Computed values

Within PBEsol at r2SCAN's lattice, Sr<sub>Hf</sub>–C<sub>O</sub> in o-HfO<sub>2</sub> (space group Pca2<sub>1</sub>, #29) (net charge -1, oxygen site of coordination number 3, defect symmetry C1) is found to have a C–O bond length at the defect of 1.452 angstrom.
Mg<sub>Hf</sub>–C<sub>O</sub> in ordered Hf<sub>0.5</sub>Zr<sub>0.5</sub>O<sub>2</sub> (space group Pc, #7) (polar o-phase, alternating Hf/Zr (001) layers, q = -2, 3-coordinate O site, defect point group C1) was studied in r²SCAN, where its C–O bond length at the defect equals 1.518 angstrom and its net μ<sub>spin</sub> equals 0 μ_B.
A C atom (in CO; bonded to O, and to Ir of the surface) of the adsorbed product of the step Ni(CO)4 → Ni(CO)3* + CO* on adsorbate-free Ir(111) (adsorption density 0.98 nm⁻²) was studied in r2SCAN+rVV10 (remark: the product may have lower forms), where its bonded C–O distance equals 1.15 angstrom, its adsorbate–surface C–Ir bond length equals 1.84 angstrom and its perpendicular height above the outermost heavy atom of the adsorbate-free substrate equals 2.0 angstrom.
A C atom (in CO; bonded to O, and to 3 Pt of the surface; one of 2 alike) of the adsorbed product of the step Co(C5H5)(CO)* → Co(C5H5)* + CO* (earlier: CoCp(CO)2 dissociates at its bond to CO) on adsorbate-free Pt(111) (adsorption density 0.94 nm⁻²) was studied in r2SCAN+rVV10 (remark: the program warned about the relaxation's electronic state; the product may have lower forms), where its bonded C–O distance equals 1.19 angstrom, its minimum C–Pt bond distance to the substrate equals 2.08 angstrom, its d<sub>max</sub>(C–Pt) to the surface equals 2.09 angstrom and its perpendicular height above the outermost heavy atom of the adsorbate-free substrate equals 1.4 angstrom.
Within r2SCAN+rVV10, a C atom (in CO; bonded to O, and to 3 W of the surface) of reacted Mo(CO)6 (split into C5MoO5 (on O) and CO (on W)) on W(110) surface with a 1/2 ML (2×1) oxygen overlayer in threefold sites (adsorption density 0.88 nm⁻²) (remark: other products may be lower) is found to have a bonded C–O distance of 1.17 angstrom, a minimum C–W bond distance to the substrate of 2.00 angstrom, a d<sub>max</sub>(C–W) to the surface of 2.65 angstrom and a perpendicular height above the outermost heavy atom of the adsorbate-free substrate of 0.6 angstrom.
A C atom (in C5HF6O2; bonded to O and 2 C; one of 2 alike) of reacted hexafluoroacetylacetone (enol) (split into C5HF6O2 (on Zn) and H (on O)) on fluorinated wurtzite ZnO(10-10), with 11.9 F per nm² (coverage 0.75 per nm²) was studied in r2SCAN+rVV10 (remark: the surface is metastable, as it has a lower form; other products may be lower), where its bonded C–O distance equals 1.26 angstrom, its shortest C–C bond equals 1.40 angstrom, its largest bonded C–C distance equals 1.54 angstrom and its perpendicular height above the outermost heavy atom of the adsorbate-free substrate equals 0.8 angstrom.
A C atom (in CO; bonded to O, and to N and Si of the surface) of reacted CO (turned into CH2NO (with NH2 from the slab, on Si)) on amorphous Si<sub>2</sub>N<sub>2</sub>O terminated with 1.7 NH<sub>2</sub>, 3.4 OH and 3.4 NH per nm² (adsorption density 0.85 nm⁻²) was studied in r2SCAN+rVV10 (remark: one small patch, and a learned potential made the glass; the surface is metastable, as it has a lower form; other products may be lower), where its bonded C–O distance equals 1.23 angstrom, its adsorbate–surface C–N bond length equals 1.36 angstrom, its adsorbate–surface C–Si bond length equals 1.91 angstrom and its perpendicular height above the outermost heavy atom of the adsorbate-free substrate equals 0.1 angstrom.
A C atom (bonded to O and W, and to O of the surface) of intact adsorbed W(CO)6 on bare (-111) surface of monoclinic ZrO<sub>2</sub> (adsorption density 0.75 nm⁻²) was studied in r2SCAN+rVV10, where its bonded C–O distance equals 1.27 angstrom, its bonded C–W distance equals 2.22 angstrom, its adsorbate–surface C–O bond length equals 1.32 angstrom and its perpendicular height above the outermost heavy atom of the adsorbate-free substrate equals 1.2 angstrom.